First-principles data

harmonic transition-state theory on rev-vdW-DF2 predicts that the surface reaction MoO2I2_ads → MoO2I_ads + I_ads on single-crystal Mo(110) (remark: this method missed its lab check on barriers; a bond is so stretched that an adsorbate may be little more than its pieces; it probably has a faster way to split) has a 300 °C reverse rate constant per site at unit coverages, log10(k/s⁻¹) of 6.3.
harmonic transition-state theory on optB88-vdW//rev-vdW-DF2 gives Ru(0001): Ru(CH2C(CH)CH2)(CO)3* -> Ru(CO)3* + CH2C(CH)CH2* (remark: the same calculation in rev-vdW-DF2 missed its lab check on barriers; only an estimate, as no saddle converged) a 300 °C reverse rate constant per site at unit coverages, log10(k/s⁻¹) of 9.1.